Simulation summary

We ran r2SCAN+rVV10 on HgZn2S3 (Cc) and found that its E_form is -0.7 eV per atom.

When Mn7C3 (Pnma) is calculated with r2SCAN, the attenuation length at a wavelength of 30.4 nm from time-dependent DFT is 23.3 nm, the attenuation length at a wavelength of 58.4 nm from time-dependent DFT is 6.9 nm, the 30.4 nm reflectivity calculated with time-dependent DFT is 0.65 % and the 58.4 nm reflectivity calculated with time-dependent DFT is 18.1 %.

When Li2Y4InGe4 (C2/m) is calculated with r2SCAN, the B0 is 68 GPa.

We ran r2SCAN on Y4Sb3Se (Cmmm) and found that its signed spin polarisation of the current (majority +, minority −) is 0.00 %, its smallest unscreened plasma frequency for any polarisation direction is 3.55 eV, its largest principal value of the plasma frequency tensor is 3.59 eV, its ρ × λ is 29.2 10⁻¹⁶ Ω m², its best-axis resistivity scaling figure of merit ρ0 × λ is 28.7 10⁻¹⁶ Ω m² and its highest ρλ among the transport axes is 29.6 10⁻¹⁶ Ω m².